According to r2SCAN, interstitial H in amorphous In-Ga-Zn oxide (In:Ga:Zn = 2:1:2) (161-atom sample no. 4, Fermi level at the conduction band minimum, against ½H2) (remark: a learned potential made the glass; the activation energy is too high, to judge by measurements; corrected for the glass's own relaxation) has a ΔEf(min) + ΔEm(long-range) for charge state +1 of -0.28 eV.
According to RPBE//rev-vdW-DF2, Al(N(CH3)3) adsorbed on Cu(111) (remark: the same calculation in rev-vdW-DF2 missed its lab check) has a formation energy referenced to solid Al and gas-phase CH4, NH3 and H2 of 3.02 eV.
According to r2SCAN, Yb-doped m-ZrO2 (P21/c), 12.5 cat% Yb, with 3.12% compensating O vacancies (relaxed lattice parameters and positions (zero stress), one Zr28Yb4O62 SQS, no configurational averaging) (remark: not checked against measurements) has a ⟨ε∞⟩ of 4.68.
At the transition-state theory on ωB97M(2)//PBE0-D3(BJ) with Lindemann falloff level, the gas-phase reaction Al(C2H5)Cl2 → AlHCl2 + C2H4 (remark: the same calculation in ωB97M-V missed its lab check on main-group rates) shows a log₁₀ of the unimolecular rate constant k_uni (s⁻¹) at 300 °C in 100 Pa of N2 of -2.4.